Simulation summary

the reaction Ir(MeCp)(cod)* → Ir(cyclo[C(CH2)CHCHCHCH])(cod)* + H* on Ir(211) precovered with 7.7 NH per nm², 1.82 nm² cell, cod: 1,5-cyclooctadiene
functional: RPBE//rev-vdW-DF2
apparent activation energy relative to the gas-phase reactant: 1.94 eV

the reaction chd* → cyclo[CH2CHCHCHCHCH]* + H* on Ru(0001) precovered with 1.3 PhEt per nm², 1.59 nm² cell, PhEt: ethylbenzene, chd: 1,3-cyclohexadiene
functional: rev-vdW-DF2
remark: this method missed its lab check on clean surfaces' barriers; any barrier to entering the layer is left out; the top lies below the separated reactants or products
apparent activation energy relative to the gas-phase reactant: -2.04 eV

loss of one H atom from adsorbed CH3OH to the Mo(110) surface, leaving CH3O* and H*, at a CO precoverage of 12.5 per nm², simulation cell of 1.12 nm² in the surface plane
functional: r2SCAN+rVV10//rev-vdW-DF2
remark: the same calculation in rev-vdW-DF2 missed its lab check on clean surfaces' barriers; any barrier to entering the layer is left out
apparent activation energy relative to the gas-phase reactant: -0.37 eV

reaction Rh(cod)(Cp)* → Rh(Cp)* + cod* on Rh(111) precovered with 7.6 CO per nm², 1.57 nm² cell, cod: 1,5-cyclooctadiene
functional: optB88-vdW//rev-vdW-DF2
remark: the same calculation in rev-vdW-DF2 missed its lab check on clean surfaces' barriers; the barrier may be too high, as the path starts above the reactants' lowest state; any barrier to entering the layer is left out; DFT didn't follow the whole path
apparent activation energy relative to the gas-phase reactant: -0.36 eV